the gas-phase dissociative electron attachment e⁻ + Cr(PF3)3 → Cr(PF3)2⁻ + PF3 / PBE0-D3(BJ)//ωB97X-D3(BJ) (remark: not checked against measurements; a ground state's spin is unsure) / minimum energy thermochemically required for the reaction at 0 K -0.33 eV
cubic AlRh (Pm-3m), off-stoichiometric, +0.2 at.% Rh / RPBE + transition-state theory with r2SCAN vibrations (remark: the same calculation in r2SCAN missed its lab check on diffusion in compounds; a lower path may exist) / E_a of the net-transport (non-tracer) diffusivity of Al at 300 °C 1.94 eV / lg D of Al at 100 °C, mass-transport diffusivity rather than tracer diffusivity, D in cm² s⁻¹ -29.6 / lg D of Al at 300 °C, mass-transport diffusivity rather than tracer diffusivity, D in cm² s⁻¹ -20.5 / lg D of Al at 400 °C, mass-transport diffusivity rather than tracer diffusivity, D in cm² s⁻¹ -17.9
clean Cu(111), ordered monolayer of the thiol C11H25NS (R-SH → RS* + ½ H2, R = 11-aminoundecyl), areal density 3.64 nm⁻², 1-molecule supercell / r2SCAN+rVV10 on rev-vdW-DF2 geometries (remark: not checked against measurements; without the metal adatoms that real thiolates bind) / energy of reaction per attached molecule starting from the unfunctionalised substrate and the gas (negative if downhill) -2.39 eV
acetylacetone (enol) adsorbed on β-Si3N4(0001) with 6.0 OH and 6.0 NH per nm², undissociated, 0.67 molecules/nm² / r2SCAN+rVV10 (remark: not checked against measurements; the surface is metastable, as it has a lower form) / electronic adsorption energy ΔE_ads, exothermic negative -0.80 eV